DFT (LDA) run on ordered Hf0.25Zr0.25Ti0.5Se2 (space group P2/m, no. 10), 2D sheet, 1L nanosheet (remark: doubtful: it includes the strain energy of another functional's geometry) finished: energy of formation = -1.20 eV/atom
DFT-PBE run on In8TeSeS6 (space group Cm) finished: energy of formation = -0.47 eV/atom